Computed values

* cubic silicon [Fd$\bar{3}$m], Al interstitial at the 90° Shockley partial dislocation, Burgers vector 1/6⟨112⟩, line along ⟨110⟩, glide plane (111), core structure: glide set, with the double-period reconstruction, one defect per 15.4 Å of line: r2SCAN nearest-neighbor distance of Al in bulk, q = +1 2.48 angstrom, Löwdin charge of Al in the bulk, charge state +1 0.24 e